First-principles data

HSE06 hybrid DFT predicts that Gd substituting for Al in luzonite Ga3AlAs4 in P-43m, #215 (alloy with an ordered atomic arrangement) has a d_NN(Gd–As) at q = 0 of 2.75 angstrom and an off-center displacement of Gd (charge state 0) of 0.05 angstrom.